Computed values

Li₂Ge₃Br₈ (#12); r²SCAN+rVV10; average electron effective mass 0.51 m_0
TiPO4 (Pnma); r²SCAN+U; average electron effective mass 4.80 m_0
C₄H₄ON₂S (#2); r²SCAN+rVV10; average electron effective mass 2.40 m_0
La4Co3MnO12 (P-1); r²SCAN+U; average electron effective mass 1.60 m_0
Rb₂NaScCl₆ (#225); r²SCAN+rVV10; average electron effective mass 3.90 m_0
Li₂OsO₄ (#2); r2SCAN meta-GGA; average electron effective mass 7.50 m_0
Ba₂Te₃O₁₀ (#12); r2SCAN meta-GGA; average electron effective mass 1.00 m_0
Li₄YTaO₆ (#5); r2SCAN meta-GGA; average electron effective mass 1.50 m_0